DFT results

Within DFT (PBEsol), a neutral Al vacancy defect (next to 8 Al, 2 Mo and 2 Ta) in monoclinic Al8CuMoTa (Cm) (33-atom supercell) (remark: doubtful: the average over energy may be far from the value at the Fermi level itself, and can even change the other way) is found to have a near-Fermi-level density of states (DOS, window half-width ≈ 0.4 eV) of 0.328 states/eV per atom.
Within hybrid DFT (HSE06), Cu<sub>4</sub>MnSe<sub>4</sub> (No. 121) is found to have a calculated energy band gap of 0.00 eV.
Hf substituting for Al (6-fold site) in Pt2Al3 (P-3m1) (1 in 18) was studied in optB88-vdW, where its near-Fermi-level density of states (DOS, window half-width ≈ 0.4 eV) equals 0.221 states/eV per atom.
The (1 1 0) face of PtTi (No. 123) (13.8 Å thick) was studied in DFT (r2SCAN), where its near-Fermi-level density of states (DOS, window half-width ≈ 0.2 eV) equals 1.179 states/eV per atom.
A neutral Pt-on-Mg antisite in Mg2Pt3Si (R-3m) (24-atom cell, from the pure elements) was studied in PET-OMat-S (machine-learned potential), where its formation energy E<sub>f</sub> equals 1.14 eV.
Within DFT (r2SCAN), the neutral tellurium vacancy (VTe) in AuNaPbTe<sub>2</sub> (No. 2) (simulation box of 30 atoms) is found to have a largest displacement of a host atom of 1.391 Å.
Within DFT (PBEsol), the (1 1 0) face of KNa<sub>2</sub>Sb (No. 225) (10.9 Å thick) is found to have an IP of 3.17 eV.
Within DFT (r2SCAN), a (100)-oriented film of HfInPtRh (around 8 angstroms thick, outermost indium swapped out for gallium) is found to have a calculated energy band gap of 0.00 eV.